First-principles data

We ran r²SCAN+rVV10 on KGeVCl₆ (P312) and found that its maximum site-projected spin moment is 2.085 Bohr magnetons.